Simulation summary

Compound, Space group, System, Theory, Remark, ε(0)
rhombohedral RhNaSe₂, "R3̄m, #166", -, DFT (PBEsol), doubtful, 19
tetragonal Al₂IrCoBe₈, "P4̄m2, #115", 1 + 1 superlattice, DFT (PBEsol), doubtful, 37
monoclinic Cs₂CAs₂, "C2/m, #12", -, DFT (PBEsol), -, 8
Zn4SeTe3, R3m, -, DFT (PBEsol), doubtful, 12